formula	space group	system	method	remark	result
hexagonal NbCo₆Ge₃Si₃	P6mm, no. 183	+1.5% shear deformation between [0001] and [1-100]	PBEsol	-	average nearest-neighbour interatomic distance 2.351 Å; shortest center-to-vertex distance in the Nb coordination polyhedron 2.522 Å; longest Nb bond length in the first coordination shell 3.146 Å
alpha-LiH₂N	I-4, no. 82	-4.5% equibiaxial strain in (110), other strain components zero	r2SCAN	-	average nearest-neighbour interatomic distance 1.270 Å; shortest center-to-vertex distance in the H coordination polyhedron 1.016 Å; longest H bond length in the first coordination shell 1.019 Å
Mg2SnGeO6	R3	+0.75% shear strain between [0001] and [11-20]	PBE	-	average nearest-neighbour interatomic distance 1.976 Å; shortest center-to-vertex distance in the O coordination polyhedron 1.897 Å; longest O bond length in the first coordination shell 2.266 Å
trigonal Mg₂HgSeTe₂	P3m1, no. 156	cell parameters taken from Cd₂HgSeTe₂	PBEsol	-	average nearest-neighbour interatomic distance 2.737 Å; ⟨d⟩ from the Mg site to its 4 NNs 2.757 Å
trigonal Te	P3₂21, no. 154	uniaxial ε_[0001] = +3.6%, ε⊥ = 0	PBE+D3(BJ)	-	average nearest-neighbour interatomic distance 2.920 Å; shortest center-to-vertex distance in the Te coordination polyhedron 2.920 Å; longest Te bond length in the first coordination shell 2.920 Å
Zr2WHfSe8	-	sheet	PBEsol	-	average nearest-neighbour interatomic distance 2.597 Å; thickness excluding van der Waals radii 3.288 Å; unit-cell parameter a 6.206 Å; lattice parameter b 7.203 Å; ⟨d⟩ from the Hf site to its 6 NNs 2.644 Å
rhombohedral ZnO	R-3m, no. 166	cell parameters taken from NiO	PBE	-	average nearest-neighbour interatomic distance 2.096 Å; ⟨d⟩ from the Zn site to its 6 NNs 2.096 Å
PdNiGe2	Pmn21	-2.4% biaxial strain in the (010) plane, other dimensions held	PBE	-	average nearest-neighbour interatomic distance 2.405 Å; shortest center-to-vertex distance in the Ge coordination polyhedron 2.404 Å; longest Ge bond length in the first coordination shell 2.868 Å
In3La	P4/mmm	on the lattice of Li3La	PBE	-	average nearest-neighbour interatomic distance 3.163 Å; ⟨d⟩ from the In site to its 12 NNs 3.383 Å
orthorhombic MoNbSe₄	Cmmm, no. 65	cell parameters taken from MoVSe₄	PBE	-	average nearest-neighbour interatomic distance 2.474 Å; ⟨d⟩ from the Nb site to its 6 NNs 2.518 Å
LiFe2CuO6	R32	on the lattice of LiOs2CuO6	PBE	-	average nearest-neighbour interatomic distance 1.939 Å; ⟨d⟩ from the Fe site to its 6 NNs 1.957 Å
monoclinic ZrSnS₄	P2/m, no. 10	uniaxial ε_[001] = +2%, ε⊥ = 0	PBE+D3(BJ)	-	average nearest-neighbour interatomic distance 2.559 Å; shortest center-to-vertex distance in the S coordination polyhedron 2.556 Å; longest S bond length in the first coordination shell 2.661 Å
tetragonal CdPbS₂	P-4m2, no. 115	cell parameters taken from CdHgS₂	LDA	-	average nearest-neighbour interatomic distance 2.451 Å; ⟨d⟩ from the Pb site to its 4 NNs 2.644 Å
monoclinic Cs₂HfS₃	P2₁/m, no. 11	uniaxial ε_[001] = -2.25%, ε⊥ = 0	PBEsol	-	average nearest-neighbour interatomic distance 2.746 Å; shortest center-to-vertex distance in the Hf coordination polyhedron 2.383 Å; longest Hf bond length in the first coordination shell 2.687 Å
ScGe2SbS5	-	sheet, +1% biaxial strain in its plane	PBE	-	average nearest-neighbour interatomic distance 2.656 Å; thickness excluding van der Waals radii 12.37 Å; shortest center-to-vertex distance in the Sb coordination polyhedron 2.658 Å; longest Sb bond length in the first coordination shell 2.913 Å
trigonal HgCd₃S₄	P3m1, no. 156	cell parameters taken from HgZn₃S₄	PBE	-	average nearest-neighbour interatomic distance 2.412 Å; ⟨d⟩ from the Cd site to its 4 NNs 2.413 Å
cubic GeTiO₄	F-43m, no. 216	-	PBEsol	doubtful	average nearest-neighbour interatomic distance 1.761 Å
orthorhombic In₂Ga₂SbAs₂P	Pmm2, no. 25	cell parameters taken from In₂Al₂SbAs₂P	PBE	-	average nearest-neighbour interatomic distance 2.536 Å; ⟨d⟩ from the Ga site to its 4 NNs 2.542 Å
Co2PtSi6	Immm	on the lattice of Co2NiSi6	PBE	-	average nearest-neighbour interatomic distance 2.286 Å; ⟨d⟩ from the Pt site to its 8 NNs 2.428 Å
tetragonal In₆P₃As₂Sb	P-4m2, no. 115	+3% shear deformation between [100] and [001]	PBEsol	-	average nearest-neighbour interatomic distance 2.592 Å; shortest center-to-vertex distance in the Sb coordination polyhedron 2.751 Å; longest Sb bond length in the first coordination shell 2.782 Å
hexagonal InP	P6₃mc, no. 186	cell parameters taken from InAs	PBEsol	-	average nearest-neighbour interatomic distance 2.628 Å; ⟨d⟩ from the P site to its 4 NNs 2.632 Å
TaWS₄	-	isolated sheet, biaxial strain ε∥ = +4.5%	PBEsol	-	average nearest-neighbour interatomic distance 2.445 Å; thickness excluding van der Waals radii 3.025 Å; shortest center-to-vertex distance in the S coordination polyhedron 2.436 Å; longest S bond length in the first coordination shell 2.500 Å
In2TeO3	Pma2	on the lattice of Hg2TeO3	rVV10	-	average nearest-neighbour interatomic distance 2.105 Å; mean distance between the In site and its first-shell neighbors 2.433 Å
monoclinic Na₂Cu₄S₃	C2/m, no. 12	+2.4% equibiaxial strain in (010), other strain components zero	r2SCAN	-	average nearest-neighbour interatomic distance 2.431 Å; shortest center-to-vertex distance in the Cu coordination polyhedron 2.265 Å; longest Cu bond length in the first coordination shell 2.809 Å